Calculated properties

Sr4GaSn3 (#25) / r2SCAN meta-GGA / root-mean-square Fermi velocity 4.52 10⁵ m/s / plasma frequency along a 1.85 eV / plasma frequency along b 3.06 eV / plasma frequency along c 0.54 eV
B2 RuAl / r2SCAN meta-GGA / root-mean-square Fermi velocity 6.50 10⁵ m/s / plasma frequency along a 8.03 eV / plasma frequency along b 8.03 eV / plasma frequency along c 8.03 eV
Zr2TiN (#71) / r2SCAN meta-GGA / root-mean-square Fermi velocity 3.73 10⁵ m/s / plasma frequency along a 4.56 eV / plasma frequency along b 2.72 eV / plasma frequency along c 2.99 eV
CaRhCu (Imma) / r2SCAN meta-GGA / root-mean-square Fermi velocity 3.76 10⁵ m/s / plasma frequency along a 3.14 eV / plasma frequency along b 4.43 eV / plasma frequency along c 3.53 eV
Ba3Ga3Si (Imm2) / r2SCAN meta-GGA / root-mean-square Fermi velocity 2.56 10⁵ m/s / plasma frequency along a 1.89 eV / plasma frequency along b 1.80 eV / plasma frequency along c 0.91 eV
Ni3PtGa4 (#146) / r2SCAN meta-GGA / root-mean-square Fermi velocity 4.06 10⁵ m/s / plasma frequency along a 3.08 eV / plasma frequency along b 3.08 eV / plasma frequency along c 3.14 eV
CuZnGa4 (#51) / r2SCAN meta-GGA / root-mean-square Fermi velocity 10.85 10⁵ m/s / plasma frequency along a 8.20 eV / plasma frequency along b 5.82 eV / plasma frequency along c 7.76 eV
CaMgAl3 (#119) / r2SCAN meta-GGA / root-mean-square Fermi velocity 8.52 10⁵ m/s / plasma frequency along a 4.94 eV / plasma frequency along b 4.94 eV / plasma frequency along c 2.96 eV
Nb3Co (#223) / r2SCAN meta-GGA / root-mean-square Fermi velocity 2.93 10⁵ m/s / plasma frequency along a 2.96 eV / plasma frequency along b 2.96 eV / plasma frequency along c 2.96 eV
ZrNbCu (#129) / r2SCAN meta-GGA / root-mean-square Fermi velocity 4.58 10⁵ m/s / plasma frequency along a 5.71 eV / plasma frequency along b 5.71 eV / plasma frequency along c 3.52 eV
AcNi2Ge2 (#15) / r2SCAN meta-GGA / root-mean-square Fermi velocity 3.36 10⁵ m/s / ratio of the middle to the lowest plasma frequency 1.04
ReSi (#198) / r2SCAN meta-GGA / root-mean-square Fermi velocity 3.35 10⁵ m/s / plasma frequency along a 3.66 eV / plasma frequency along b 3.66 eV / plasma frequency along c 3.66 eV